ωB97M-V//r2SCAN+rVV10 gives the reaction O-H* + HfCl4 → O-HfCl3* + HCl at a full inhibitor layer of butyl(dimethylamino)dimethylsilane (bound by SiMe2(nBu)(NMe2) + H* → SiC6H15* + C2H7N; 2.1 per nm²), less one molecule per cell, on a-SiO<sub>2</sub> slab with 4.1 surface OH per nm² (1.45 nm² periodic slab model) (remark: not checked against measurements; one patch of a glass that a learned potential made; the slab has a lower form) a saddle-point energy relative to the isolated reactants of -0.32 eV, an energy barrier with respect to the adsorbed state of 0.70 eV, a change in transition-state energy on inhibition, inhibited minus uninhibited, most favourable site on each surface of 0.40 eV, a reaction energy from the separated reactants to the adsorbed products of -0.75 eV and a reaction energy from the separated reactants to the separated products of -0.42 eV.
rev-vdW-DF2//r2SCAN+rVV10 gives the reaction Hf(MeCp)2Me(OMe) → Hf(MeCp)2(OMe)* + Me* (Hf(MeCp)2Me(OMe) = methoxo(methyl)bis(methylcyclopentadienyl)hafnium) at a full inhibitor layer of acetylacetone (enol) (bound by Hacac → C5H7O2* + ½ H2; 2.5 per nm²) on bare Ru(0001) surface (1.57 nm² periodic slab model) (remark: not checked against measurements; from a constrained structure, not a true saddle) a saddle-point energy relative to the isolated reactants of 0.25 eV, an energy barrier with respect to the adsorbed state of 1.11 eV and a change in transition-state energy on inhibition, inhibited minus uninhibited, most favourable site on each surface of 1.45 eV.
optB88-vdW//r2SCAN+rVV10 predicts that the reaction HfCp(NMe2)3 → C11H22HfN3* + H* (by C-H scission; HfCp(NMe2)3 = (cyclopentadienyl)tris(dimethylamido)hafnium) at a full inhibitor layer of CF3COOH (bound by CF3COOH → C2OF3* + O* + ½ H2; 3.4 per nm²), less one molecule per cell, on bare W(110) surface (1.48 nm² periodic slab model) (remark: not checked against measurements) has a saddle-point energy relative to the isolated reactants of -1.57 eV, an energy barrier with respect to the adsorbed state of -0.03 eV and a change in transition-state energy on inhibition, inhibited minus uninhibited, most favourable site on each surface of 0.95 eV.
HSE06-D3(BJ)//r2SCAN+rVV10 gives the reaction MoCl5 → MoCl4* + Cl* at a full inhibitor layer of benzotriazole (bound by benzotriazole + OH* → C6H4N3* + H2O; 3.6 per nm²) on a-Al<sub>2</sub>O<sub>3</sub> slab with 7.2 surface OH per nm² (1.11 nm² periodic slab model) (remark: not checked against measurements; a structure isn't fully relaxed; one patch of a glass that a learned potential made; the slab has a lower form; the top may be a constrained point on the way into the layer) a saddle-point energy relative to the isolated reactants of 2.81 eV and a change in transition-state energy on inhibition, inhibited minus uninhibited, most favourable site on each surface of 4.78 eV.